Computed values

crystal, system, method, remark, "O 1s binding energy shift in the initial-state approximation, relative to the O mean in the pristine film [eV]", initial-state O 1s core-level binding energy shift relative to the same atom in the defect-free structure [eV]
low-density a-InGaZnO4 (ρ = 5.24 g/cm³), "O atom (bonded to 2 Ga and 1 Zn; 3.75 Å from the defect) at interstitial H (charge -1; as H on metal; nearest metals In at 1.7 Å, Ga at 3.1 Å, Ga at 3.5 Å, Zn at 3.7 Å and Ga at 3.7 Å)", r2SCAN, "not checked against measurements; a learned potential made the glass; usually not the lowest form at this charge; without the cell's charged background, about 0.2 eV higher per unit of positive charge; with the core hole its sign may differ", -0.34, 0.03